First-principles data

Compound, Symmetry, System, Theory, Remark, Mean mobility of electrons over crystal directions at 300 K [cm²/(V s)], Average in-plane electron mobility at 300 K (strain plane) [cm²/(V s)], Directionally averaged hole mobility at 300 K [cm²/(V s)], "μp (∥ strained plane, avg., 300 K) [cm²/(V s)]", 300 K hole mobility in the direction normal to the strained plane [cm²/(V s)]
GeC, R-3m, +1.5% biaxial strain in the (10-10) plane, PBEsol on HSE06 bands + SOC, doubtful, 463.6, 510.0, 704.1, 309.0, 1494